First-principles data

DFT (r2SCAN) gives SrPdRuO6 (space group No. 149) a quadratic spin-wave dispersion coefficient of 148 meV Å² and an exchange stiffness parameter of 0.96 pJ/m.
DFT (r2SCAN) predicts that VPd3Pt2 (space group No. 65) has an asymmetry parameter η of the V EFG tensor of 0.18, a Vzz(Pt) of -7.05 ×10²¹ V/m² and an asymmetry parameter η of the Pt EFG tensor of 0.32.
DFT (r2SCAN) predicts that Pt3Ge2 (space group No. 62) has a real part of the dielectric function at 633 nm of -1.3.
DFT (r2SCAN) predicts that Sr2Pt4AuSi3 (space group No. 115) has a Vzz(Au) of 7.46 ×10²¹ V/m² and an asymmetry parameter η of the Au EFG tensor of 0.00.
r2SCAN + spin-orbit coupling gives p-type transport in Ba2RhTeO6 (space group No. 166) (remark: The undoped crystal's own electrons and holes change the coefficient by 10 μV/K or more up to 10¹⁸ per cm³ at 900 K, and the second set's often at heavier doping and lower temperature too. Those values hang on the gap, and on giving electrons and holes the same relaxation time. r2SCAN usually makes a gap too narrow. HSE06 gives these bands a gap of 1.47 eV) a Seebeck coefficient (1e+21 cm⁻³ doping, 900 K) of 19 μV K⁻¹.
DFT (r2SCAN) gives ordered LaGe0.5Si0.5 (space group No. 12) an energy above the ground-state hull of 14 meV per atom, a crystal binding energy relative to isolated atoms of 4.98 eV/atom, a total density of states (TDOS) at EF of 0.60 per eV per atom and an unrenormalised electronic heat capacity coefficient of 2.84 mJ/(mol K²).
r2SCAN + spin-orbit coupling predicts that D019 Ni3Al has a magneto-crystalline anisotropy energy density K_MCA of 0.25 MJ/m³ and an E_MCA of 0.022 meV per magnetic atom.
HSE06 + spin-orbit coupling gives electron transport in scheelite LaNbO4 a Seebeck coefficient (1e+18 cm⁻³ doping, 300 K) of -736 μV K⁻¹, a Seebeck coefficient (1e+19 cm⁻³ doping, 300 K) of -538 μV K⁻¹, a Seebeck coefficient (1e+20 cm⁻³ doping, 300 K) of -340 μV K⁻¹ and a Seebeck coefficient (1e+21 cm⁻³ doping, 300 K) of -149 μV K⁻¹.